Task: estimate the r2SCAN+rVV10 result for one Pd atom on free-standing pristine monolayer h-BN (where it lands) (remark: this method missed its lab check).
Answer: out-of-plane distance from the centre plane of the sheet 2.10 Å

Q: What does HSE06 ΔSCF on r2SCAN+rVV10 geometries give for a surface C atom (bonded to 3 H, and to C of the adsorbate; 1.2 Å below the adsorbate-free surface's top heavy atom) beside reacted CF3COOH (turned into C3H4F3O2 (with CH3 from the slab, on Si)) on α-cristobalite SiO2(101) with 2.4 OSiMe3 and 2.4 OH per nm² (coverage 0.61 per nm²) (remark: its lab check passed, but had no case like this; one of several forms of this termination; other products may be lower)?
A: The carbon 1s ionisation energy referred to the adsorbate-free surface's vacuum level after calibration against a single measured line is 289.65 eV.